DFT results

At the r2SCAN+DMFT at 600 K with no U on the anions, paramagnetic, from the conductivity under 0.5 eV level, VO$_2$ (vanadium dioxide) (P$\bar{3}$m1) (double counting: following, bands: r2scan, kelvin: 600, wavelength: 633) shows a plasma energy of the conductivity under 0.5 eV by DMFT of 2.38 eV.
According to r2SCAN+DMFT at 600 K with no U on the anions, paramagnetic, from the conductivity under 0.5 eV, defect pyrochlore CsW$_2$O$_6$ (double counting: following, kelvin: 600, wavelength: 633) has a plasma energy of the conductivity under 0.5 eV by DMFT of 1.82 eV.